the surface reaction CHCHCCHO* + O* ⟶ CHCHCCO* + OH* on the Ir(100) slab was studied in RPBE//rev-vdW-DF2 (remark: not checked against measurements), where its energy change of the surface reaction, each species adsorbed on its own equals -0.22 eV.
Within optB88-vdW//rev-vdW-DF2, the ligand-dissociation step Rh(cyclo[CCHCHCHCH])(CH2CHCHCH2)* ⟶ Rh(CH2CHCHCH2)* + cyclo[CCHCHCHCH]* at the Rh(100) surface (remark: this method puts whole depositions too far uphill; an adsorbate's ring lies on the surface, and has nearly left its metal) is found to have an energy change of the surface reaction, each species adsorbed on its own of 0.68 eV.
Pt(CH3)(CO)2* dissociation into Pt(CO)2* and CH3* on Pt(111) was studied in optB88-vdW//rev-vdW-DF2 (remark: this method puts whole depositions too far uphill; a ligand is bound by another atom than usual), where its energy change of the surface reaction, each species adsorbed on its own equals -0.22 eV.
Within optB88-vdW//rev-vdW-DF2, N2H4* → NH2NH* + H* on Ru(0001) at an hfac precoverage of 1.3 nm⁻² (1.59 nm² cell, hfac: hexafluoroacetylacetonate) (remark: not checked against measurements) is found to have an energy change of the surface reaction, each species adsorbed on its own of -0.35 eV.
The etch step (*N)2Si(OH)2 + H2O(g) + H2O(g) → (*N)Si(OH)3 + *NH + H2O(g) (H2O breaking the Si-N back bond, with a second H2O as the proton's relay; once the site has reacted with 1 H2O; the site also has a dative bond to *NH2) on OH/NH-terminated β-Si3N4(0001) (6.0 OH/nm², 6.0 NH/nm²) (simulation cell of 1.50 nm²) was studied in RPBE//r²SCAN+rVV10 (remark: not checked against measurements; other bonds change too; the surface is metastable, as it has a lower form), where its reaction energy ΔE at the most favourable site found (isolated reactants to isolated products) equals -1.88 eV.
Within RPBE//rev-vdW-DF2, the reaction HfHCp(NH)* → HfH(NH)* + (Cp)* on Hf/N-terminated HfN(100) (remark: this method puts whole depositions too far uphill) is found to have an energy change of the surface reaction, each species adsorbed on its own of 1.26 eV.
Within RPBE//rev-vdW-DF2, the reaction acac* → CH3C(CH)O* + CH3CO* on Al/Ru-terminated RuAl(110) (acac: acetylacetonate) (remark: not checked against measurements) is found to have an energy change of the surface reaction, each species adsorbed on its own of -0.47 eV.
Within PBE0-D3(BJ) on r²SCAN+rVV10 geometries, the reaction Ta-N + CH3OH → Ta-OCH3 + H-N of one molecule with one Ta-N bond in vitreous Ta3N5 (at one representative 2.04 Å Ta–N bond, attacked Ta coordinated by 6 N, leaving N by 4 Ta at 99°, 112° and 127° to that bond) (remark: the same calculation in r2SCAN+rVV10 missed its lab check on reaction energies; a learned potential made the glass; other bonds change too; the search is unsure in glasses with a metal; the molecule splits at another bond first; the attacked bond doesn't fully break) is found to have an energy of reaction from the separated gas molecule and glass, negative when energetically favored of 0.93 eV.
Within r²SCAN+rVV10//rev-vdW-DF2, the reaction ZrCp2* → Zr(Cp)* + (Cp)* on Al-terminated D023-ZrAl3(110) (remark: this method puts whole depositions too far uphill) is found to have an energy change of the surface reaction, each species adsorbed on its own of -0.42 eV.
Within r²SCAN+rVV10//rev-vdW-DF2, hydrogen loss from adsorbed CHOH (CHOH* → HCO* + H*) on the Mo/Si-terminated (110) slab of tetragonal MoSi2 (remark: not checked against measurements) is found to have an energy change of the surface reaction, each species adsorbed on its own of -1.00 eV.
Within rev-vdW-DF2, the reaction Ni(tmeda)Cl* → Ni(tmeda)* + Cl* on Al-terminated NiAl(100) (tmeda: tetramethylethylenediamine) (remark: this method puts whole depositions too far uphill) is found to have an energy change of the surface reaction, each species adsorbed on its own of -0.10 eV.
Within rev-vdW-DF2, the surface reaction CH3OH_ads → CH3_ads + OH_ads on Mo(321) with an I precoverage of 6.3 × 10¹⁴ atoms/cm² (in-plane cell area 1.11 nm²) (remark: not checked against measurements) is found to have an energy change of the surface reaction, each species adsorbed on its own of -1.33 eV.
Within rev-vdW-DF2, the reaction Al(N(CH3)2)3Cl* → Al(N(CH3)2)3* + Cl* on Al/Cu-terminated η2-CuAl(001) (axes b < c < a) (remark: this method puts whole depositions too far uphill) is found to have an energy change of the surface reaction, each species adsorbed on its own of 0.25 eV.
Within HSE06-D3(BJ)//r²SCAN+rVV10, the reaction Si2Cl6 → SiCl3* + SiCl3* (dissociative adsorption; SiCl3 = trichlorosilyl) on Si(100)-p(2×2), bare, with buckled dimers (in-plane supercell area of 1.18 nm²) (remark: not checked against measurements) is found to have a reaction energy relative to the separated reactants of -3.23 eV and a reaction energy from separated reactants to product at the most stable site found of -3.33 eV.